Computed values

Crystal  Case  Theory  Remark  Result
amorphous InGaZnO_x (In/Ga/Zn molar ratio 2/1/3)  O atom (bonded to 4 Zn; 3.22 Å from the defect) at interstitial H (charge -1; as H on metal; nearest metals Zn at 1.7 Å, Zn at 1.9 Å, Zn at 2.5 Å, Zn at 2.8 Å and Zn at 3.1 Å)  DFT-r2SCAN  such values missed their lab check; a learned potential made the glass; usually not the lowest form at this charge; includes a lasting rearrangement of the glass  nuclear quadrupole coupling constant C_Q of ¹⁷O 3.02 MHz; quadrupolar asymmetry parameter ηQ 0.45
amorphous indium gallium oxide with an atomic In:Ga ratio of 2:1  O atom (bonded to 4 In; 3.71 Å from the defect) at interstitial H (charge +1; as a hydroxyl; nearest metals In at 2.3 Å, Ga at 2.4 Å, Ga at 2.7 Å, In at 3.0 Å and In at 3.2 Å)  LAK on r²SCAN geometries  such values missed their lab check; a learned potential made the glass  nuclear quadrupole coupling constant C_Q of ¹⁷O -2.89 MHz
amorphous InGaZnO_x (In/Ga/Zn molar ratio 1/3/2)  O atom (bonded to 2 Ga and 1 Zn; 3.81 Å from the defect) (the higher in coupling of 2 such) at an O vacancy with one H 3.8 Å away (charge -1; as H on metal; the missing O was bonded to 3 Ga; the metals nearest to the vacant site are Ga at 1.4 Å, In at 2.1 Å, Zn at 2.4 Å, Ga at 3.3 Å and Ga at 3.4 Å)  HSE06 on r²SCAN geometries  such values missed their lab check; a learned potential made the glass; metals trap two of the electrons, and in HSE06 such forms are almost never as stable as charge +1  nuclear quadrupole coupling constant C_Q of ¹⁷O 5.74 MHz
amorphous Ga-Zn oxide (Ga:Zn = 1:5)  O atom (bonded to 4 Zn; 3.00 Å from the defect) at an O vacancy holding one H (charge +1; as H on metal; the missing O was bonded to 1 Ga and 2 Zn; nearest metals Ga at 1.8 Å, Zn at 1.9 Å, Zn at 2.4 Å, Zn at 3.3 Å and Zn at 3.6 Å)  LAK on r²SCAN geometries  such values missed their lab check; a learned potential made the glass  nuclear quadrupole coupling constant C_Q of ¹⁷O 3.29 MHz
amorphous InGaZnO4 (cooled at 3 K/ps)  O atom (bonded to 1 Ga and 3 Zn; 2.79 Å from the defect) at an O vacancy with one H 4.4 Å away (charge +1; as H on metal; the missing O was bonded to 2 Ga and 1 Zn; the metals nearest to the vacant site are Ga at 1.8 Å, Ga at 2.0 Å, Zn at 2.7 Å, Zn at 2.9 Å and Zn at 3.2 Å)  HSE06 on r²SCAN geometries  such values missed their lab check; a learned potential made the glass  nuclear quadrupole coupling constant C_Q of ¹⁷O 2.64 MHz
amorphous InGaZnO_x (In/Ga/Zn molar ratio 1/2/1)  O atom (bonded to 3 Ga and 1 Zn at 1.88 to 2.29 Å), defect-free, quenched sample 8  HSE06 on r²SCAN geometries  such values missed their lab check; a learned potential made the glass  nuclear quadrupole coupling constant C_Q of ¹⁷O 3.50 MHz
amorphous InGaZnO_x (In/Ga/Zn molar ratio 1/3/6)  O atom (neighbours Zn at 1.87 Å (which has 4 O), Zn at 1.97 Å (4 O), Zn at 2.03 Å (4 O), In at 2.23 Å (5 O); 3.72 Å from the defect) at an O vacancy (charge +2; the missing O was bonded to 1 In and 3 Zn; nearest metals Zn at 2.0 Å, Zn at 2.0 Å, In at 2.4 Å, Zn at 2.5 Å and Zn at 2.9 Å)  HSE06 on r²SCAN geometries  such values missed their lab check; a learned potential made the glass  nuclear quadrupole coupling constant C_Q of ¹⁷O 2.25 MHz; quadrupolar asymmetry parameter ηQ 0.84
amorphous InGaZnO_x (In/Ga/Zn molar ratio 2/3/1)  O atom (bonded to 1 In, 1 Ga and 2 Zn; 2.87 Å from the defect) at an O vacancy holding two H (charge +2; as one H on metal and a hydroxyl; the missing O was bonded to 1 In and 2 Ga; nearest metals Ga at 1.9 Å, In at 2.1 Å, Ga at 2.5 Å, In at 3.1 Å and Ga at 3.5 Å)  HSE06 on r²SCAN geometries  such values missed their lab check; a learned potential made the glass  nuclear quadrupole coupling constant C_Q of ¹⁷O -1.70 MHz
amorphous gallium zinc oxide with an atomic Ga:Zn ratio of 2:1  O atom (bonded to 2 Ga and 1 Zn; 3.38 Å from the defect) at interstitial H (charge -1; as a hydroxyl; nearest metals Ga at 2.4 Å, Zn at 2.7 Å, Ga at 2.8 Å, Ga at 3.0 Å and Ga at 3.0 Å)  DFT-r2SCAN  such values missed their lab check; a learned potential made the glass; metals trap two of the electrons  nuclear quadrupole coupling constant C_Q of ¹⁷O 6.00 MHz; quadrupolar asymmetry parameter ηQ 0.40
amorphous In-Ga oxide (In:Ga = 1:2)  O atom (bonded to 1 In and 2 Ga; 2.69 Å from the defect) at an O vacancy holding one H (charge +1; as H on metal; the missing O was bonded to 3 Ga; nearest metals Ga at 1.9 Å, Ga at 1.9 Å, Ga at 2.6 Å, In at 3.2 Å and Ga at 3.3 Å)  LAK on r²SCAN geometries  such values missed their lab check; a learned potential made the glass  nuclear quadrupole coupling constant C_Q of ¹⁷O 5.25 MHz
amorphous indium gallium oxide with an atomic In:Ga ratio of 1:5  O atom (bonded to 2 In and 1 Ga; 3.18 Å from the defect) at interstitial H (charge -1; as a hydroxyl; nearest metals Ga at 2.4 Å, Ga at 2.7 Å, In at 2.7 Å, Ga at 2.8 Å and In at 3.2 Å)  HSE06 on r²SCAN geometries  such values missed their lab check; a learned potential made the glass; it may ionize in a larger cell; metals trap two of the electrons, and in HSE06 such forms are almost never as stable as charge +1  nuclear quadrupole coupling constant C_Q of ¹⁷O 4.81 MHz
amorphous gallium zinc oxide with an atomic Ga:Zn ratio of 1:1  O atom (bonded to 2 Ga and 1 Zn; 3.10 Å from the defect) at an O vacancy (charge +2; the missing O was bonded to 2 Ga and 1 Zn; nearest metals Ga at 2.7 Å, Ga at 3.2 Å, Ga at 3.3 Å, Zn at 3.4 Å and Ga at 3.5 Å)  HSE06 on r²SCAN geometries  such values missed their lab check; a learned potential made the glass; includes a lasting rearrangement of the glass  nuclear quadrupole coupling constant C_Q of ¹⁷O 5.76 MHz